r2SCAN + spin-orbit coupling predicts that negative charge carriers (e⁻) in Cu$_{2}$MoTe$_{4}$ in I$\bar{4}$2m (remark: The undoped crystal's own electrons and holes change the coefficient by 10 μV/K or more up to 10¹⁹ per cm³ at 600 K and up to 10²⁰ at 900 K, and the second set's often at heavier doping and lower temperature too. Those values, of which some even have their sign reversed, hang on the gap, and on giving electrons and holes the same relaxation time. r2SCAN usually makes a gap too narrow. HSE06 gives these bands a gap of 0.71 eV) has a peak relaxation-time-normalized power factor at 300 K of 11 ×10¹⁰ W/(m K² s), a peak relaxation-time-normalized power factor at 600 K of 32 ×10¹⁰ W/(m K² s) and a peak relaxation-time-normalized power factor at 900 K of 44 ×10¹⁰ W/(m K² s).
HSE06 + spin-orbit coupling gives negative charge carriers (e⁻) in NaCdVO$_{4}$ in Cmcm a peak relaxation-time-normalized power factor at 300 K of 11 ×10¹⁰ W/(m K² s), a peak relaxation-time-normalized power factor at 600 K of 24 ×10¹⁰ W/(m K² s) and a peak relaxation-time-normalized power factor at 900 K of 26 ×10¹⁰ W/(m K² s).
r2SCAN + spin-orbit coupling predicts that hole transport in double perovskite Ca$_{2}$LuNbO$_{6}$ has a peak relaxation-time-normalized power factor at 300 K of 13 ×10¹⁰ W/(m K² s), a peak relaxation-time-normalized power factor at 600 K of 16 ×10¹⁰ W/(m K² s) and a peak relaxation-time-normalized power factor at 900 K of 15 ×10¹⁰ W/(m K² s).
HSE06 + spin-orbit coupling gives electrons in Cu2GaAlTe4 in I-42m a peak relaxation-time-normalized power factor at 300 K of 4.5 ×10¹⁰ W/(m K² s), a peak relaxation-time-normalized power factor at 600 K of 14 ×10¹⁰ W/(m K² s) and a peak relaxation-time-normalized power factor at 900 K of 29 ×10¹⁰ W/(m K² s).
r2SCAN + spin-orbit coupling predicts that hole transport in BaAgAlF$_{6}$ in P312 (remark: The holes are so heavy that they may hop rather than move in bands, which the calculation assumes) has a peak relaxation-time-normalized power factor at 300 K of 2.6 ×10¹⁰ W/(m K² s), a peak relaxation-time-normalized power factor at 600 K of 2.0 ×10¹⁰ W/(m K² s) and a peak relaxation-time-normalized power factor at 900 K of 1.6 ×10¹⁰ W/(m K² s).
r2SCAN + spin-orbit coupling predicts that hole transport in CaPdF$_{6}$ in R$\bar{3}$ (remark: The holes are so heavy that they may hop rather than move in bands, which the calculation assumes) has a peak relaxation-time-normalized power factor at 300 K of 10 ×10¹⁰ W/(m K² s), a peak relaxation-time-normalized power factor at 600 K of 8.7 ×10¹⁰ W/(m K² s) and a peak relaxation-time-normalized power factor at 900 K of 8.1 ×10¹⁰ W/(m K² s).
HSE06 + spin-orbit coupling predicts that hole transport in BaIn$_{2}$Se$_{2}$S$_{2}$ in Cccm has a peak relaxation-time-normalized power factor at 300 K of 6.5 ×10¹⁰ W/(m K² s), a peak relaxation-time-normalized power factor at 600 K of 18 ×10¹⁰ W/(m K² s) and a peak relaxation-time-normalized power factor at 900 K of 28 ×10¹⁰ W/(m K² s).
r2SCAN + spin-orbit coupling predicts that negative charge carriers (e⁻) in calcium carbide-III has a peak relaxation-time-normalized power factor at 300 K of 7.9 ×10¹⁰ W/(m K² s), a peak relaxation-time-normalized power factor at 600 K of 22 ×10¹⁰ W/(m K² s) and a peak relaxation-time-normalized power factor at 900 K of 39 ×10¹⁰ W/(m K² s).
HSE06 + spin-orbit coupling predicts that negative charge carriers (e⁻) in Gd2S3-type yttria has a peak relaxation-time-normalized power factor at 300 K of 3.4 ×10¹⁰ W/(m K² s), a peak relaxation-time-normalized power factor at 600 K of 9.5 ×10¹⁰ W/(m K² s) and a peak relaxation-time-normalized power factor at 900 K of 16 ×10¹⁰ W/(m K² s).
HSE06 + spin-orbit coupling predicts that electrons in GeF2 in Pnma has a peak relaxation-time-normalized power factor at 300 K of 8.9 ×10¹⁰ W/(m K² s), a peak relaxation-time-normalized power factor at 600 K of 24 ×10¹⁰ W/(m K² s) and a peak relaxation-time-normalized power factor at 900 K of 41 ×10¹⁰ W/(m K² s).
r2SCAN + spin-orbit coupling gives negative charge carriers (e⁻) in Ca$_{3}$SeS$_{2}$ in P$\bar{3}$m1 a peak relaxation-time-normalized power factor at 300 K of 11 ×10¹⁰ W/(m K² s), a peak relaxation-time-normalized power factor at 600 K of 30 ×10¹⁰ W/(m K² s) and a peak relaxation-time-normalized power factor at 900 K of 54 ×10¹⁰ W/(m K² s).
HSE06 + spin-orbit coupling predicts that negative charge carriers (e⁻) in chalcopyrite copper indium telluride has a peak relaxation-time-normalized power factor at 300 K of 6.4 ×10¹⁰ W/(m K² s), a peak relaxation-time-normalized power factor at 600 K of 23 ×10¹⁰ W/(m K² s) and a peak relaxation-time-normalized power factor at 900 K of 45 ×10¹⁰ W/(m K² s).
r2SCAN + spin-orbit coupling predicts that negative charge carriers (e⁻) in B3 magnesium selenide has a peak relaxation-time-normalized power factor at 300 K of 2.0 ×10¹⁰ W/(m K² s), a peak relaxation-time-normalized power factor at 600 K of 10 ×10¹⁰ W/(m K² s) and a peak relaxation-time-normalized power factor at 900 K of 24 ×10¹⁰ W/(m K² s).
HSE06 + spin-orbit coupling gives holes in AuAlTe2 in Pccm a maximum power factor per unit relaxation time (PF/τ) for Seebeck magnitudes ≥ 100 μV/K at 300 K of 3.2 ×10¹⁰ W/(m K² s) and a maximum power factor per unit relaxation time (PF/τ) for Seebeck magnitudes ≥ 100 μV/K at 600 K of 12 ×10¹⁰ W/(m K² s).
r2SCAN + spin-orbit coupling gives negative charge carriers (e⁻) in Ag$_{2}$InGaO$_{4}$ in P$\bar{3}$m1 (remark: The undoped crystal's own electrons and holes change the coefficient by 10 μV/K or more up to 10¹⁸ per cm³ at 900 K, and the second set's often at heavier doping and lower temperature too. Those values hang on the gap, and on giving electrons and holes the same relaxation time. r2SCAN usually makes a gap too narrow. HSE06 gives these bands a gap of 1.74 eV) a peak relaxation-time-normalized power factor at 300 K of 2.4 ×10¹⁰ W/(m K² s), a peak relaxation-time-normalized power factor at 600 K of 6.7 ×10¹⁰ W/(m K² s) and a peak relaxation-time-normalized power factor at 900 K of 12 ×10¹⁰ W/(m K² s).
r2SCAN + spin-orbit coupling predicts that negative charge carriers (e⁻) in Zn$_{2}$BeO$_{3}$ in Imm2 has a peak relaxation-time-normalized power factor at 300 K of 2.3 ×10¹⁰ W/(m K² s), a peak relaxation-time-normalized power factor at 600 K of 6.3 ×10¹⁰ W/(m K² s) and a peak relaxation-time-normalized power factor at 900 K of 11 ×10¹⁰ W/(m K² s).